DFT results

Q: What does HSE06 give for barium zinc fluoride [Cmc21]?
A: The computed minimum direct band gap is 7.14 eV and the computed Eg^SOC is 7.13 eV.